First-principles data

rVV10 run on monoclinic Sn2TiSe4Te2 (space group #12) (remark: doubtful: it relaxed to a cell whose proportions differ from the given one's by over 8%) finished: frequency of the lowest Γ-point optical mode (negative values denote imaginary frequencies) = -94.99 1/cm
DFT (r2SCAN) run on Ta2W2Nb (space group C2/m) finished: frequency of the lowest Γ-point optical mode (negative values denote imaginary frequencies) = 104.5 1/cm
DFT (PBEsol) run on 3R-silver aluminate finished: frequency of the lowest Γ-point optical mode (negative values denote imaginary frequencies) = 99.66 1/cm, κl,avg (300 K) = 43.69 W/m-K, phonon thermal conductivity κph in the plane normal to c at 300 K = 46.12 W/m-K, κL along the c axis at 300 K = 38.83 W/m-K, average κL at 300 K (isotopically pure) = 44.20 W/m-K
r2SCAN+D3(BJ) run on Kr (space group Pm-3n) finished: frequency of the lowest Γ-point optical mode (negative values denote imaginary frequencies) = 10.97 1/cm
AM05 run on hexagonal dinickel boride (Ni2B) (space group #194) finished: frequency of the lowest Γ-point optical mode (negative values denote imaginary frequencies) = 98.01 1/cm
DFT (r2SCAN) run on Ba2ZnF6 (space group P-3m1), +1.5% uniaxial strain along [0001], other dimensions held finished: frequency of the lowest Γ-point optical mode (negative values denote imaginary frequencies) = -34.34 1/cm, direction-averaged optical dielectric constant = 2.558, direction-averaged n(0) = 1.599, signed birefringence (nε − nω) = -0.003
DFT (r2SCAN) run on tetragonal V2Co3 (space group #139) finished: frequency of the lowest Γ-point optical mode (negative values denote imaginary frequencies) = 107.7 1/cm
DFT (PBEsol) run on monoclinic Ta3Nb3As3Sb2P (space group #5), under 6 GPa pressure finished: frequency of the lowest Γ-point optical mode (negative values denote imaginary frequencies) = 84.15 1/cm
hybrid DFT (HSE06) run on orthorhombic TaNbRh2Pt2Zn2 (space group #21) finished: frequency of the lowest Γ-point optical mode (negative values denote imaginary frequencies) = 83.37 1/cm
DFT (PBEsol) run on orthorhombic InGa2AlAs4 (space group #38), uniaxial [100] strain of -3% finished: frequency of the lowest Γ-point optical mode (negative values denote imaginary frequencies) = 39.80 1/cm
DFT (PBEsol) run on orthorhombic scandium digermanide (ScGe2) (space group #63), +2% isotropic strain within the (001) plane finished: frequency of the lowest Γ-point optical mode (negative values denote imaginary frequencies) = 80.62 1/cm
HISS run on hexagonal ReCoGe (space group #194) (remark: doubtful: the result may have an error that comes from the set-up or the analysis) finished: frequency of the lowest Γ-point optical mode (negative values denote imaginary frequencies) = -272.4 1/cm
DFT (r2SCAN) run on monoclinic Cd6SeS3Te2 (space group #5) finished: frequency of the lowest Γ-point optical mode (negative values denote imaginary frequencies) = 36.67 1/cm
PET-OMAD-S (machine-learned potential) run on ZrCu2In (space group Fm-3m) finished: frequency of the lowest Γ-point optical mode (negative values denote imaginary frequencies) = 130.5 1/cm
PET-MAD-S 1.6 (machine-learned potential) run on monoclinic ScIn2S4Br (space group #12) finished: frequency of the lowest Γ-point optical mode (negative values denote imaginary frequencies) = -118.0 1/cm
DFT (PBEsol) run on Ni5GeAs (space group P4/mmm) finished: frequency of the lowest Γ-point optical mode (negative values denote imaginary frequencies) = 143.0 1/cm